DFT results

transition-state theory on optB88-vdW//r2SCAN+rVV10 gives the reaction [C4H4N]* + MoO2Cl2 → Cl* + [C4H4N]MoO2Cl* at a full inhibitor layer of pyrrole (bound by pyrrole → C4H4N* + ½ H2; 3.9 per nm²), less one molecule per cell, on TiN(100) (clean surface) (1.78 nm² surface unit cell, gas-phase pressure of 10 Pa) (remark: not checked against measurements; from a constrained structure, not a true saddle; the top lies beyond the product, and no barrier on the way was located; with estimated vibrations) a log10 of the forward rate per site in s⁻¹, ignoring the reverse reaction (400 °C) of 4.2.

transition-state theory on optB88-vdW//r2SCAN+rVV10 gives the reaction MoO2Cl2 → MoO2Cl* + Cl* at a full inhibitor layer of benzaldehyde (bound by benzaldehyde → C7H5O* + ½ H2; 2.0 per nm²) on clean (110) surface of molybdenum (1.54 nm² surface unit cell, gas-phase pressure of 10 Pa) (remark: not checked against measurements; the inhibitors move aside, over an unknown barrier; with estimated vibrations) a log10 of the forward rate per site in s⁻¹, ignoring the reverse reaction (400 °C) of 4.2.

transition-state theory on r2SCAN+rVV10 predicts that the reaction HfCl4 → HfCl3* + Cl* at a full inhibitor layer of bis(dimethylamino)dimethylsilane (bound by SiMe2(NMe2)2 → SiC4H12N* + C2H6N*; 1.3 per nm²), less one molecule per cell, on clean (001) surface of C54-TiSi₂ (1.57 nm² surface unit cell, gas-phase pressure of 10 Pa) (remark: not checked against measurements; no saddle was found; the products lie above the transition state; the slab has a lower form; with estimated vibrations) has a log10 of the forward rate per site in s⁻¹, ignoring the reverse reaction (250 °C) of 4.1.

transition-state theory on optB88-vdW//r2SCAN+rVV10 gives the reaction Hf(MeCp)2Me(OMe) → Hf(MeCp)2(OMe)* + Me* (Hf(MeCp)2Me(OMe) = methoxo(methyl)bis(methylcyclopentadienyl)hafnium) at a full inhibitor layer of acetylacetone (enol) (bound by Hacac → C5H7O2* + ½ H2; 2.7 per nm²), less one molecule per cell, on clean (110) surface of tungsten (1.48 nm² surface unit cell, gas-phase pressure of 10 Pa) (remark: not checked against measurements; no saddle was found; the products lie above the transition state; with estimated vibrations) a log10 of the forward rate per site in s⁻¹, ignoring the reverse reaction (250 °C) of -0.8.

transition-state theory on HSE06-D3(BJ)//r2SCAN+rVV10 predicts that the reaction O-H* + IiPr → O* and (IiPr·H)* (IiPr = 1,3-diisopropylimidazol-2-ylidene) on methylated amorphous SiO2 (a model of SiOCH), with 2.8 Si-CH3 and 1.4 OH per nm² (1.45 nm² cell, gas at 10 Pa) (remark: r2SCAN+rVV10 missed its lab check on sticking probabilities; no saddle was found; one patch of a glass that a learned potential made; the slab may have a lower form) has a log10 of the forward rate per site in s⁻¹, ignoring the reverse reaction (250 °C) of 4.3.

transition-state theory on optB88-vdW//r2SCAN+rVV10 gives the reaction Hf(NMe2)4 → HfC8H24N4(H2)* (in which the surface's O-H bond parts, with what it took from the surface in brackets; Hf(NMe2)4 = tetrakis(dimethylamido)hafnium) on amorphous WO₃ with an OH density of 4.1 nm⁻², as a model of native W oxide (1.46 nm² surface unit cell, gas-phase pressure of 10 Pa) (remark: r2SCAN+rVV10 missed its lab check on sticking probabilities; no saddle was found; one patch of a glass that a learned potential made) a log10 of the forward rate per site in s⁻¹, ignoring the reverse reaction (250 °C) of 4.1.